First-principles data

According to r2SCAN meta-GGA, Mg2ZrO4 (Imma) has a bulk modulus K of 145 GPa.

According to HSE06 hybrid DFT, KCaBr₃ (potassium calcium bromide) (Cmcm, orthorhombic) has a calculated band gap of 5.71 eV.

At the r2SCAN meta-GGA level, TiCuAl₂ (P4/mmm, tetragonal) shows a shear modulus of elasticity of 83 GPa and a modulus of elasticity of 205 GPa.

At the vdW-DF-cx level, SnSb₂Te₄ (R3̄m, rhombohedral) shows a formation enthalpy of -0.16 eV atom⁻¹. As measured, SnSb2Te4 (R-3m) has a formation enthalpy of -143.6 kJ/mol (298 K, EMF measurements).

At the r2SCAN meta-GGA level, Hf₃ZnN (Cmcm, orthorhombic) shows an elongation of the equilibrium crystal habit of 1.02, a Wulff shape flatness of 1.045, a largest {hkl} Wulff area fraction of 31 %, an average surface energy γ_avg of the Wulff particle of 2.13 J/m2, an E_f of a 5 nm nanoparticle of -0.706 eV atom⁻¹ and an equilibrium crystal shape (ECS) sphericity Ψ of 0.95.

According to r2SCAN meta-GGA, a neutral S vacancy (VS) in ordered CuTe₀.₂₅S₀.₇₅ (P3m1, trigonal) (S-rich) has a formation enthalpy of 0.38 eV.

At the r2SCAN meta-GGA level, the HoZnIn (101̄3) surface (P6₃/mmc, hexagonal) shows a workfunction of 3.64 eV.

According to r2SCAN meta-GGA, the (11-21) surface of HfNiGa (P-62m) has a meta-GGA (r2SCAN) adsorption energy for *F of -2.226 eV.